Task: estimate the LAK on r2SCAN geometries result for an O atom (bonded to 4 In at 2.16 to 2.23 Å) (the higher in coupling of 2 such) in non-crystalline In–Ga–Zn oxide with [In]:[Ga]:[Zn] = 10:1:1 (sample 2, generated by quenching, no defect introduced) (remark: such values missed their lab check; a learned potential made the glass).
Answer: NQCC C_Q for ¹⁷O 1.47 MHz

Task: estimate the rev-vdW-DF2 result for solid Mo(C7H7O2)(allyl)(CO)2 (C7H7O2 has SMILES COC([O-])=C1C=CC=C1) (C2/c molecular crystal with 4 formula units in the primitive unit cell).
Answer: mean bond length ⟨d(Mo–C)⟩ 2.262 Å, shortest non-bonded C...H distance between molecules 2.72 Å, shortest intermolecular C···C distance 3.30 Å and shortest non-bonded O...C distance between molecules 3.04 Å

Task: estimate the HSE06 (relaxed in HSE06) result for the molecular N$_{2}$ interstitial defect in amorphous InGaO (In/Ga = 3/1) (at the edge of a void, where it stays intact as N$_{2}$ at net charge 0, neither N attached to a metal, electron chemical potential at the CBM, N$_{2}$ gas reservoir) (remark: a learned potential made the glass; not checked against measurements; without dispersion; one site in one model).
Answer: formation energy in charge state 0 1.52 eV

Q: What does ωB97M-V//ωB97X-D3(BJ) give for the formation of the GeBrI⁺/I⁻ ion pair in electron collisions with free GeBrI$_{2}$ molecules (remark: not checked against measurements)?
A: The minimum energy thermochemically required for the reaction at 0 K is 7.21 eV.

Q: What does transition-state theory on r2SCAN+rVV10 give for the reaction Mo(CO)6 → Mo(CO)5* + CO at a full inhibitor layer of butyltrihydroxysilane (bound by Si(nBu)(OH)3 + H* → SiC4H11O2* + H2O; 2.8 per nm²), less one molecule per cell, on amorphous SiO2 with 4.1 OH per nm² (1.45 nm² cell, gas at 10 Pa) (remark: not checked against measurements; an unconfirmed saddle; one patch of a glass that a learned potential made; the slab has a lower form; with estimated vibrations)?
A: The lg(A/s⁻¹) for the forward reaction of the adsorbed reactant, T = 250 °C is 11.8 and the log k (base 10, k in s⁻¹) for the surface reaction from the adsorbed state at 250 °C is -0.9.

Q: What does optB88-vdW//r2SCAN+rVV10 give for MoO2Cl2 adsorbed on a full inhibitor layer of N,N-dimethylaniline (bound by PhNMe2 → C8H10N* + ½ H2; 2.0 per nm²), less one molecule per cell, on pristine Mo(110) (1.54 nm² supercell) (remark: not checked against measurements)?
A: The molecular ΔE$_{ads}$ (negative for binding) is -4.27 eV.

Task: estimate the r2SCAN ΔSCF result for the nearest metal to an H on metal at an O vacancy holding two H (charge +2) in am-InGaZnO$_{4}$ (remark: not checked against measurements; a learned potential made the glass; without the cell's charged background, about 0.2 eV higher per unit of positive charge; some sites aren't minima in HSE06).
Answer: In 3d BE shift vs. the defect-free film's In mean (average of 4 In sites) 0.28 eV, minimum In 3d core-level binding-energy shift over 4 In sites (relative to the In mean in the defect-free film) 0.03 eV and In 3d binding energy minus its mean over In atoms in the defect-free film, highest of 4 sites where the atom in question is In 0.52 eV

Task: estimate the transition-state theory on ωB97M-V//r2SCAN+rVV10 result for the reaction Cl* + SiMe3(NMe2) → NMe2* + SiMe3Cl (SiMe3(NMe2) = (dimethylamino)trimethylsilane) on β-Si$_{3}$N$_{4}$(0001) surface with 6.0 Cl atoms and 6.0 NH groups per nm² (in-plane cell area 1.50 nm², pressure of the gas 10 Pa) (remark: r2SCAN+rVV10 missed its lab check on sticking probabilities; the saddle covers only part of the step).
Answer: log10 of the net turnover frequency in s⁻¹ at 150 °C, neglecting competing reactions -44.8, log10 of the net turnover frequency in s⁻¹ at 250 °C, neglecting competing reactions -37.1, log10 of the net turnover frequency in s⁻¹ at 350 °C, neglecting competing reactions -31.8 and log10 of the net turnover frequency in s⁻¹ at 450 °C, neglecting competing reactions -28.0

Task: estimate the r2SCAN-D4//PBE0-D3(BJ) result for the gas-phase reaction InCl2(OtBu) → InCl2(OH) + Me2C=CH2 (remark: not checked against measurements).
Answer: one-step activation enthalpy at 298 K 205.0 kJ mol⁻¹

Q: What does r2SCAN give for a Mn$_\text{Si}$ center in 4H-silicon carbide (hexagonal Si site, spin moment 2 μB in charge state +1 and 3 μB in charge state 0) (remark: such barriers missed their lab check, and real ones can be far lower)?
A: The Marcus activation energy for electron capture by the defect in charge state +1 is 1.13 eV, the classical hole-capture energy barrier from the crossing of the configuration-coordinate curves, initial charge 0 is 0.38 eV and the Marcus hole-capture barrier, q = 0 is 0.29 eV.

Task: estimate the ωB97M-V/C-PCM//B3LYP-D4 result for the cleavage of the Si–N bond of the silicon nitride cluster model Si(NH$_{2}$)$_{3}$-NHSiH$_{3}$ by H$_{3}$PO$_{4}$ in aqueous solution (microsolvated by 3 extra waters, 1 mol/L etchant, associative route) (remark: this method missed its lab check; probably overstates the barrier, as another protonated group would leave first; ωB97M-V's Si-N barriers are far below those from measured etch rates).
Answer: Gibbs energy of activation at 25 °C taken as the largest increase from the reactants or any preceding minimum 76.0 kJ mol⁻¹ and per-bond log10 TST rate (rate in s⁻¹) for 1 M etchant at T = 25 °C -0.5

Q: What does r2SCAN give for Mo on Al's site in wurtzite AlN [P63mc] (charge +3)?
A: The radial distance R of the 3 nearest N atoms from Mo is 1.87 Å, the Mo–N stretching force constant for the 3 nearest N neighbors is 21.0 eV/Å², the 4th shortest Mo–N interatomic distance is 1.87 Å and the Mo–N stretching force constant for the 4th nearest N atom is 19.4 eV/Å².

Task: estimate the r2SCAN with semicore states result for an O atom (bonded to 3 Ga at 1.85 to 1.89 Å) in amorphous oxide of In and Ga in the atomic ratio 1:5 (sample 1, generated by quenching, no defect introduced) (remark: such values missed their lab check; a learned potential made the glass).
Answer: NQCC C_Q for ¹⁷O 5.79 MHz

Task: estimate the scalar-relativistic r2SCAN result for an isolated neutral Cu–Rb atom pair (lowest-energy electronic solution found).
Answer: ε$_{HOMO}$(R = 0.6 Å) -2.87 eV, ε$_{HOMO}$(R = 0.7 Å) -3.09 eV, ε$_{HOMO}$(R = 0.8 Å) -3.27 eV, ε$_{HOMO}$(R = 0.9 Å) -3.43 eV, ε$_{HOMO}$(R = 1 Å) -3.46 eV and ε$_{HOMO}$(R = 1.1 Å) -3.43 eV

Q: What does r2SCAN+rVV10 with HSE06 band edges give for a Cu$_\text{W}$ center in 2H-tungsten diselenide (remark: such peaks were too low in GaN; this method missed its lab check on levels)?
A: The luminescence peak if a centre of charge 0 captures an electron radiatively is 0.82 eV.

Task: estimate the CCSD(T)//PBE0-D3(BJ) result for the gas-phase reaction CH2NH → CH2N + H.
Answer: ΔH$_{rxn}$ at 298 K 366.9 kJ mol⁻¹

Q: What does scalar-relativistic MP2 give for an isolated neutral H–C atom pair (lowest electronic state found, relative to the separated-atom limit) (remark: not checked against measurements)?
A: The E$_{int}$ at R = 0.05 Å is 1333.6 eV, the E$_{int}$ at R = 0.07 Å is 867.3 eV, the E$_{int}$ at R = 0.1 Å is 535.4 eV, the E$_{int}$ at R = 0.125 Å is 390.2 eV, the E$_{int}$ at R = 0.15 Å is 298.4 eV and the E$_{int}$ at R = 0.2 Å is 190.3 eV.

Q: What does CCSD(T)//ωB97X-D3(BJ) give for the gas-phase ion-pair formation e⁻ + BCl2(OiPr) → BCl2⁻ + OiPr⁺ (rearranged) + e⁻ (remark: not checked against measurements)?
A: The minimum energy thermochemically required for the reaction at 0 K is 10.19 eV.

Task: estimate the r2SCAN + Boltzmann transport with a constant relaxation time result for Au$_{2}$Ca [No. 74] (r2SCAN-relaxed structure, a < b < c) (remark: this method missed its lab check on Hall coefficients for a constant mean free path).
Answer: weak-field ordinary Hall coefficient at 295 K with the magnetic field along the a axis -3.94 ×10⁻¹⁰ m³/C, ordinary R$_{H}$ at 295 K (H ∥ b, low-field limit, negative if electron-like) -1.13 ×10⁻¹⁰ m³/C, R$_{H}$ (ordinary, B → 0, B ∥ c, T = 295 K, negative if electron-like) -2.25 ×10⁻¹⁰ m³/C and ordinary Hall coefficient R$_{0}$ in the weak-field limit at 295 K, averaged over directions (negative for electron-like carriers) -2.44 ×10⁻¹⁰ m³/C

Task: estimate the ωB97M-V/SMD//B3LYP-D4 result for the third transition state in the aqueous cleavage of the Si-N bond of Si(NHSiH3)2F-NHSiH3 (a cluster model of silicon nitride) by F⁻ with NH4⁺ (3 further explicit waters, etchant at 1 mol/L, its parts already together, associative path; at this point: Si-N breaks).
Answer: Si-N WBO (bond to leaving group) 0.16, IAO charge on the central Si atom 1.90 e and partial charge on the leaving nitrogen from intrinsic atomic orbital analysis -1.00 e

Task: estimate the r2SCAN ΔSCF result for an In atom (with a share of the trapped electrons; neighbours O at 2.07, 2.22 and 2.39 Å; nearest metal Zn at 2.75 Å; 1.7 Å from the defect) at an O vacancy (charge 0; the missing O was bonded to 1 In, 2 Ga and 1 Zn; nearest metals In at 1.7 Å, Ga at 2.0 Å, Zn at 2.1 Å, Ga at 2.2 Å and In at 3.7 Å) in non-crystalline In–Ga–Zn oxide with [In]:[Ga]:[Zn] = 3:1:2 (remark: not checked against measurements; a learned potential made the glass; it may ionize in a larger cell).
Answer: In 3d chemical shift in binding energy, referenced to the average of all In sites in the defect-free film -0.64 eV

Task: estimate the transition-state theory with Eckart tunneling on CCSD(T)//ωB97X-D3(BJ) result for the gas-phase abstraction Zn(C2H5)2 + OH → Zn(CH3CH)(C2H5) + H2O (remark: this method's rates of abstraction were about tenfold off measurements; in ωB97M-V at 300 °C it's limited by collisions, so only an upper bound; overstated, as the saddle lies below the reactants; its basis overbinds saddles with such heavy atoms, so the barrier is probably too low).
Answer: log10 k$_{HPL}$ at 100 °C (k in cm³/molecule/s) -9.2, log10 k$_{HPL}$ at 200 °C (k in cm³/molecule/s) -9.2, log10 k$_{HPL}$ at 300 °C (k in cm³/molecule/s) -9.2 and log10 k$_{HPL}$ at 400 °C (k in cm³/molecule/s) -9.3

Task: estimate the PBEsol + Landauer transport result for the D022 Al3Nb(112) / 7 atomic planes of N-terminated rock-salt TiN(111) / D022 Al3Nb(112) junction (listed from the bottom up, matched at 3:10:3 surface cells, strained by up to 3.1%, each crystal's close-packed rows turned from the last one's by 28° then 28°, the two leads aligned) (remark: the same calculation in r2SCAN missed its lab check on sharp joins of pure metals; an idealized interface; sensitive to the cell, as the crystal has few channels; a lower structure may exist).
Answer: resistance-area product 20.7 fΩ m², mean reflection coefficient for electrons 69.5 % and Landauer–Büttiker conductance per unit area 0.03350 ×10¹⁵ S/m²

Task: estimate the PBEsol ΔSCF on HSE06 geometries result for an Al atom (bonded to 4 O at 1.74 to 1.82 Å; 4.8 Å from the defect's centre; 0.3 Å into the amorphous In3GaZn2O8 from the interface) at an O vacancy with added NH (charge +3; spin moment 1 μB; 1.0 Å into the amorphous In3GaZn2O8 from the interface) in a stack of amorphous In$_{3}$GaZn$_{2}$O$_{8}$ with an amorphous Al$_{2}$O$_{3}$ overlayer (remark: atoms' shifts narrowly missed their lab check; one small model of the interface; the mean of any spin-split line; includes a wider rearrangement of the stack; atoms move off their sites; the frozen core made Al's shifts 12% off in test molecules; includes this model's interface dipole).
Answer: Al 2p binding energy shift relative to the average inside the defect-free amorphous Al$_{2}$O$_{3}$ 0.09 eV

Q: What does r2SCAN give for layered hexagonal GaN alloyed with Dy (16.7% of the cation sublattice), flat layers imposed (stress-free, Ga$_{40}$Dy$_{8}$N$_{48}$ SQS supercell, one configuration) (remark: not checked against measurements)?
A: The ΔE vs. wurtzite (B4) is 372.4 meV per formula unit.

Task: estimate the HSE06-D3//r2SCAN+rVV10 result for W(CO)$_{6}$ on amorphous HfO$_{2}$ with 6.7 OH/nm² (molecular adsorption, coverage 0.84 nm⁻²) (remark: not checked against measurements; one small patch, and a learned potential made the glass).
Answer: adsorption energy E$_{ads}$ (negative = exothermic) -1.00 eV

Q: What does ωB97M-V//ωB97X-D3(BJ) give for gaseous SnMeCl2 (name: dichloro(methyl)tin)?
A: The ΔE$_{relax}$ (cation, neutral geometry → cation geometry) is -1.01 eV and the ΔE$_{relax}$ (anion, neutral geometry → anion geometry) is -0.68 eV.

Task: estimate the HSE06 result for a C$_\text{i}$ center in zinc selenide (Δμ$_{i}$ = 0 for all elements, relative to the elemental phases) (remark: a lower state may be missing; not checked against measurements).
Answer: midgap formation energy 5.83 eV, favored charge state for the Fermi level at the gap center 0.00 e, defect formation energy at the valence band maximum (q = +3) 4.38 eV, defect formation energy at the valence band maximum (q = +2) 4.39 eV, defect formation energy at the valence band maximum (q = +1) 4.85 eV and defect formation energy at the valence band maximum (q = 0) 5.83 eV

Task: estimate the ωB97M-V//r2SCAN+rVV10 result for the reaction Hf(acac)* + F* + Hacac(g) → Hf(acac)2* + HF(g) at a top Hf atom (originally bonded to 6 F) on amorphous HfF$_{4}$ (a-HfF$_{4}$) (1.39 nm² surface cell) (remark: not checked against measurements; a state may be metastable; one site of one small amorphous model).
Answer: ligand-uptake reaction energy -0.50 eV

Task: estimate the harmonic transition-state theory on optB88-vdW//rev-vdW-DF2 result for the reaction NH3* → NH2* + H* on Ru(10-15) precovered with 5.9 C2H5 per nm² (1.35 nm² cell) (remark: the same calculation in rev-vdW-DF2 missed its lab check on clean surfaces' barriers; the layer has a lower arrangement that the search missed; the layer rearranges into a higher form than its reference, and a lower one may exist; the search may have missed a lower arrangement of the layer; any barrier to entering the layer is left out).
Answer: log10 of the unblocked reaction probability per gas-surface encounter at 300 °C (no blocking by the layer) -4.2

Task: estimate the r2SCAN+rVV10 result for an unsupported 8-cation-layer ZrO$_{2}$ (112) slab cleaved from the tetragonal P42/nmc phase (indexing cell 3.6 Å × 3.6 Å × 5.2 Å, H$_{2}$O uptake of 5 per 37 Å² per side) (remark: not checked against measurements; it may have no barrier to the lower form; only metastable).
Answer: cation interlayer relaxation Δd_1,2 vs. bulk (counted from the surface inward, top and bottom averaged) -0.9 %, cation interlayer relaxation Δd_2,3 vs. bulk (counted from the surface inward, top and bottom averaged) 2.7 %, cation interlayer relaxation Δd_3,4 vs. bulk (counted from the surface inward, top and bottom averaged) -0.6 % and cation interlayer relaxation Δd_4,5 vs. bulk (counted from the surface inward, top and bottom averaged) 1.4 %

Q: What does transition-state theory on r2SCAN-D4//PBE0-D3(BJ) give for the gas-phase reaction Ti(NEt2)4 + H2O → Ti(NEt2)3(OH) + HNEt2 (remark: not checked against measurements; the barrier from the reactants' complex may be much higher)?
A: The log10 of the rate per molecule in s⁻¹ at a co-reactant partial pressure of 100 Pa and 200 °C is 1.0, the log10 of the rate per molecule in s⁻¹ at a co-reactant partial pressure of 100 Pa and 300 °C is 1.1 and the log10 of the rate per molecule in s⁻¹ at a co-reactant partial pressure of 100 Pa and 400 °C is 1.1.